Computed values

[r2SCAN meta-GGA] Co2GeSiTa2 (I-42d), (0 0 1) facet, spin polarization neglected: surface energy = 3.0 J/m^2
[r2SCAN meta-GGA] Lu8InAl7O24 (P-1): ΔEf = -3.5 eV per atom
[r2SCAN meta-GGA] Al2LaO6Y (Pmn2_1): mass density = 5.92 g/cc, decomposition energy (negative if stable) = 26 meV/atom, E_coh = 6.83 eV per atom
[r2SCAN meta-GGA] half-Heusler RuSbZr, (3 3 1) facet: surface energy = 1.5 J/m^2
[r2SCAN meta-GGA] Ba4Nb14O23 (Cmmm), V_O^{0}: vacancy-induced Δμ_tot = 0.95 μB
[HSE06 hybrid DFT] NiCu11Ge4 (P21/m): ΔEf = -0.1 eV per atom
[r2SCAN+rVV10] SSr3Te2 (P-3m1): cell volume per atom = 34 Å^3/atom
[r2SCAN+U] SrCu7W8O32 (C2): cell volume per atom = 11 Å^3/atom
[HSE06 hybrid DFT] InO16P4Tl3 (P2/m): calculated band gap Eg = 2.9 eV
[HSE06 hybrid DFT] La3Y5Mg4Te4Se12 (Pm): calculated band gap Eg = 2.8 eV
[r2SCAN meta-GGA] KLaPd2 (Pmmn): ΔEf = -0.5 eV per atom
[r2SCAN+U] Ba2CrNi8O32Sr2V7 (P1): ΔEf = -2.3 eV per atom